DFT results

At the RPBE//r2SCAN+rVV10 level, the reaction N-Zr(NMe2)3* + N2H4 → N-Zr(NMe2)2(NHNH2)* + HNMe2 (co-reactant's ligand exchange; following N-H* + Zr(NMe2)4 → N-Zr(NMe2)3* + HNMe2; the grafted Zr is bonded to one NH and one NH2 of the surface) on β-Si3N4(0001) (NH2: 6.0/nm², NH: 6.0/nm²) (1.50 nm² cell) (remark: not checked against measurements) shows a reaction energy (from the separated reactants to the separated products) of -0.21 eV, a reaction energy (from the separated reactants to the separated products, at the best site found) of -0.41 eV, a reaction energy (from the separated reactants to the adsorbed products, before desorption) of 0.55 eV and a desorption energy of the gaseous product of -0.76 eV.
At the PBEsol on rescaled r2SCAN geometries level, a free-standing [110] nanowire (d = 2 nm) of tetragonal tungsten silicide [I4/mmm, tetragonal] (106 atoms per repeat, as W36Si70, 300 K, current along the wire) (remark: not checked against measurements) shows a ballistic conductance (Fermi level shifted by -0.2 eV) of 8.21 G₀, a ballistic conductance (Fermi level shifted by -0.1 eV) of 8.11 G₀, a ballistic conductance (Fermi level shifted by +0.1 eV) of 12.0 G₀ and a ballistic conductance (Fermi level shifted by +0.2 eV) of 11.7 G₀.
According to r²SCAN, an O atom (bonded to 2 In and 1 Ga; 2.96 Å from the defect) at interstitial H (charge +1; as a hydroxyl; nearest metals Zn at 2.4 Å, Ga at 2.5 Å, In at 2.6 Å, In at 2.8 Å and In at 2.9 Å) in amorphous In-Ga-Zn-O (In:Ga:Zn = 4:1:1) (remark: such values missed their lab check; a learned potential made the glass) has a quadrupole coupling C_Q of ¹⁷O of 5.95 MHz and a field-gradient asymmetry η of 0.38.
According to DD-PBE0 on HSE06 geometries, a pair made of chlorine at the carbon position and titanium at the silicon position in 4H-carborundum (4H polytype, charge +1, spin 1, on the quasi-cubic site of C and the quasi-cubic site of Si, about Cs symmetry, nucleus: Ti with 4 C at 1.96 to 2.38 Å, 1 Cl at 2.41 Å and 1 Si at 2.63 Å, part of the defect and with the most spin) (remark: transition-metal guests' couplings missed their lab check; the ground state is unsure; the orbital term is left out, and may be large) has an axial ⁴⁷Ti hyperfine coupling b (A∥ = a + 2b) of 5.68 MHz.
At the LAK on r2SCAN geometries level, zinc-doped InAlP2 (P-4m2) containing 3.4×10²⁰ cm⁻³ of substitutional Zn_In (3.12% of that sublattice) (ordered alloy, periodic array of neutral dopants, at the undoped r2SCAN lattice, no spin-orbit coupling) (remark: not checked against measurements) shows a band velocity relative to the undoped band's (corrected for the array's band folding, at the Fermi surface) of 0.97, a spectral weight kept by the unfolded band (at the Fermi surface) of 85 %, a share of the band on Zn (at the Fermi surface) of 3.0 % and a share of the band on the replaced atom before doping (at the Fermi surface) of 0.5 %.
At the DD-r2SCAN level, silver at the indium position in c-diindium trioxide (on the In site with 6 O neighbours at a mean 2.18 Å, net spin 1 μB at charge +1 and 0 μB at charge 0, in a metastable form at charge 0) (remark: a lower electronic state was found; the host also self-traps holes; such barriers missed their lab check, and real ones can be far lower) shows a classical capture barrier from the configuration-coordinate curves (hole capture at charge 0) of 0.15 eV and a Marcus capture barrier (hole capture at charge 0) of 0.09 eV.
According to harmonic transition-state theory on rev-vdW-DF2, Si3H8* dissociation into SiH3SiH2SiH2* and H* on Si-terminated NiSi2(111) with 15.6 preadsorbed Ni atoms per nm² (1.15 nm² cell) (remark: this method missed its lab check on clean surfaces' barriers) has a log10 of the reaction probability per collision from the gas (300 °C) of 0.0.
At the r²SCAN level, cubic indium monoarsenide [F-43m, cubic] (under a constant hydrostatic pressure of 8 GPa, in tension along [100], other stresses relaxed, stress and strain counted from the hydrostatic state) shows a distance between the In-As neighbours that the load stretches most (at 0% tensile strain) of 2.552 Å, a distance between the In-As neighbours that the load stretches most (at 1% tensile strain) of 2.553 Å, a distance between the In-As neighbours that the load stretches most (at 2.5% tensile strain) of 2.556 Å, a distance between the In-As neighbours that the load stretches most (at 5% tensile strain) of 2.562 Å, a distance between the In-As neighbours that the load stretches most (at 7.5% tensile strain) of 2.569 Å and a distance between the In-As neighbours that the load stretches most (at 10% tensile strain) of 2.578 Å.
At the harmonic transition-state theory on rev-vdW-DF2 level, the reaction NH* + O* → OH* + N* on Al-terminated D023-ZrAl3(110) (remark: this method missed its lab check on barriers) shows a log10 of the forward rate constant in s⁻¹ (200 °C, per site at unit coverages) of -0.7, a log10 of the forward rate constant in s⁻¹ (300 °C, per site at unit coverages) of 1.7, a log10 of the forward rate constant in s⁻¹ (400 °C, per site at unit coverages) of 3.3 and a log10 of the backward rate constant in s⁻¹ (300 °C, per site at unit coverages) of 7.2.
At the PBEsol on HSE06 geometries level, a pair made of indium at the hafnium position and indium at the hafnium position in baddeleyite-type hafnium(IV) oxide (charge -1, spin 1/2, about C1 symmetry, nucleus: O with 1 Hf at 2.12 Å and 2 In at 2.19 to 2.27 Å, with the most spin) (remark: this charge is never the stable one) shows an isotropic ¹⁷O hyperfine coupling a of -21.1 MHz, an axial ¹⁷O hyperfine coupling b (A∥ = a + 2b) of -82.2 MHz, a quadrupole coupling eQVzz/h of ¹⁷O of -8.29 MHz and a net spin on the atom (in its Voronoi cell) of 0.566 electrons.
At the PBEsol level, the band of the O-H stretch of hydrogen-bonded OH bonded to Ta (one mode per cell) at the reacting site after the step Ta-O-H* + HfCl4 → Ta-O-HfCl3* + HCl (earlier: TaCl5 binds at O-H and loses Cl as HCl, then H2O replaces the grafted group's Cl with OH, releasing HCl (four times)) on (101) surface of α-cristobalite SiO2 with 4.9 Q³ silanols/nm² (1.6 nm² cell) (remark: not checked against measurements; the product may have lower forms) shows an infrared intensity (per cell, field normal to the surface) of 160 km/mol.
At the rev-vdW-DF2 level, Al(dmap)I adsorbed on Al-terminated Ni2Al3(10-11) (dmap: 1-dimethylamino-2-propoxide) shows a Al-N bond length within the adsorbate of 2.08 Å, a longest C-N bond length within the adsorbate of 1.49 Å and a Al-I bond length within the adsorbate of 2.67 Å.
According to r2SCAN+rVV10, Au 3-atom cluster supported on TiN(111) with a complete F layer occupying the next layer of N sites (lowest form found, unreacted with the surface) (remark: this method missed its lab check; the intact adatom is only metastable; rests on an intact structure that is metastable against reacting with the surface; an idealized termination) has a binding energy per atom against isolated adatoms (positive if bound) of 1.12 eV and an energy to detach one atom as an isolated adatom of 1.41 eV.
At the PBEsol ΔSCF on r2SCAN+rVV10 geometries level, a Cl atom (bonded to 3 Pt of the surface) of the adsorbed product of the step TiCl4 → TiCl3* + Cl* on bare Pt(111) (coverage 0.94 per nm²) (remark: not checked against measurements; the program warned about the relaxation's electronic state; the product may have lower forms) shows a core-level Cl 2p3/2 binding-energy shift (relative to Cl bonded to Ti in gaseous TiCl4, after adding the adsorbate-free surface's work function) of -1.63 eV.
According to LDA, an anatase TiO2 supercell of 16 formula units with 1 Y and 1 Sb substituting for Ti (lowest arrangement found, stress-free) (remark: the same calculation in r2SCAN+rVV10 missed its lab check; the rutile cell can't hold a distortion that may lower it; these methods wrongly put other TiO2 phases below rutile) has an energy relative to the rutile phase of -8.2 meV per formula unit.
According to r2SCAN+rVV10, the band of the Si-H stretch of SiH bonded to three Mo (one mode per cell) at the reacting site before the step SiH3* → SiH2* + H* (earlier: SiH4 dissociates at its bond to H) on bare Mo(110) (1.1 nm² cell) has a mean length of the stretching bonds of 1.484 Å and a Cartesian force constant between the bond's two atoms (along the bond) of 16.8 eV/Å².
According to HSE06, interstitial Mo in alpha-Al2O3 [R-3c] (charge +1, spin 1/2, about Ci symmetry, nucleus: Mo with 6 O at 2.12 to 2.14 Å and 2 Al at 2.26 Å, part of the defect and with the most spin) (remark: transition-metal guests' couplings missed their lab check; the orbital term is left out, and may be large) has a principal ⁹⁵Mo hyperfine value (smallest in size) of 55.1 MHz, a principal ⁹⁵Mo hyperfine value (middle in size) of 105 MHz, a principal ⁹⁵Mo hyperfine value (largest in size) of 143 MHz and a core-polarization part of the isotropic ⁹⁵Mo hyperfine coupling of 14.1 MHz.
According to ωB97M-V without VV10//ωB97X-D3(BJ), gaseous As(NHMe)3 (name: tris(methylamino)arsine) has a dipole moment of 0.80 D.
According to HSE06, a single O vacancy in the near-interface region of an amorphous Al2O3/(-201)-oriented β-Ga2O3 structure (1.0 Å into the amorphous Al2O3 from interface 2, total charge 0, reaction: the O vacancy + H2 → 2 H on its cations) (remark: one path at one site in one model; not checked against measurements) has a forward barrier of 1.07 eV, a reverse barrier of 2.89 eV and a reaction energy (final less initial state) of -1.82 eV.
At the LAK on r2SCAN geometries level, an O atom (bonded to 2 In, 1 Ga and 1 Zn at 1.98 to 2.27 Å) in amorphous In-Ga-Zn oxide (In:Ga:Zn = 2:1:2) (defect-free, quenched sample 7) (remark: such values missed their lab check; a learned potential made the glass) shows a quadrupole coupling C_Q of ¹⁷O of -2.09 MHz.
According to r2SCAN+rVV10, the band of the antisymmetric Ge-Si stretch of Si bonded to two Cl and two Ge (mixed with the skeletal bend at Si bonded to two Cl and two Ge; one mode per cell) at the reacting site after the step SiCl2(g) → SiCl2* (at neighbouring atoms of two dimers in one row (bare Ge and bare Ge)) on bare silicon (001) surface with a 2×1 reconstruction (2.4 nm² cell) (remark: not checked against measurements; the product may have lower forms) has an infrared intensity (per cell, field normal to the surface) of 0.3 km/mol.
According to rev-vdW-DF2, Al(CH3)2Cl adsorbed on Al-terminated RuAl(100) precovered with 1.9 dmbd per nm² (1.61 nm² cell, dmbd: 2,3-dimethylbutadiene) (remark: this method missed its lab check on clean surfaces) has an adsorption energy (negative if bound) of -1.59 eV.
According to HSE06 on r2SCAN+rVV10 geometries, a WS2 multilayer of 6 layers in the AbA BcB AbA CaC BcB CaC stacking order (sites lettered from the bottom, anions in capitals) (remark: not checked against measurements) has a share of the valence band maximum on layer 6 from the bottom of 1 %, a conduction band minimum relative to the vacuum above (at K) of -3.850 eV, a share of the conduction band minimum on layer 1 from the bottom of 0.00 %, a share of the conduction band minimum on layer 2 from the bottom of 0.00 %, a share of the conduction band minimum on layer 3 from the bottom of 0.00 % and a share of the conduction band minimum on layer 4 from the bottom of 0.00 %.
According to RPBE//r2SCAN+rVV10, the reaction In (second layer) + Si (top layer) → In (top layer) + Si (second layer) (direct exchange between the top two layers; the two bonded atoms swap places directly, with no adatom or vacancy to help) on clean Si(001)-(2×1) surface, εxx = εyy = −3.0% (2.22 nm² cell) (remark: not checked against measurements; the surface rearranged as it relaxed) has an activation barrier (largest rise from a minimum to a saddle) of 0.46 eV and a reverse barrier of 1.35 eV.